Calculated properties

Task: estimate the r2SCAN result for Na5HCl4 [I4/mmm, no. 139].
Answer: lattice constant a 3.917 Å and lattice constant c 27.35 Å